At the PBEsol ΔSCF on r2SCAN+rVV10 geometries level, a C atom (bonded to 3 H and C; one of 2 alike) of intact adsorbed AlMe2(OiPr) on α-quartz SiO2(0001) with 9.7 geminal silanols per nm² (coverage 0.70 per nm²) (remark: its lab check passed, but had no case like this) shows a BE(C 1s) relative to E_vac of the surface prior to adsorption (single-line experimental calibration) of 289.81 eV.
According to PBEsol ΔSCF on r2SCAN+rVV10 geometries, a C atom (in CHO2; bonded to H and 2 O) of reacted HCOOH (split into CHO2 (on Hf) and H (on O)) on (-111)-oriented monoclinic HfO2 after surface hydroxylation (2.3 × 10¹⁴ terminal and 2.3 × 10¹⁴ bridging OH groups/cm²) (θ = 0.76 nm⁻²) (remark: its lab check passed, but had no case like this; other products may be lower; less sure, as electrons probably drifted into a level that the hole pulls down) has a BE(C 1s) relative to E_vac of the surface prior to adsorption (single-line experimental calibration) of 293.68 eV.
At the PBEsol ΔSCF on r2SCAN+rVV10 geometries level, a C atom (bonded to 3 H and Si; one of 2 alike) of intact adsorbed SiMe2Cl2 on (2×2)-O/Ru(0001) (0.25 ML, hcp hollow) (θ = 0.99 nm⁻²) (remark: its lab check passed, but had no case like this; at best metastable, as a reacted form is lower) shows a binding energy of the C 1s photoemission line (zero at the Fermi level, calibrated using one measured line) of 284.35 eV.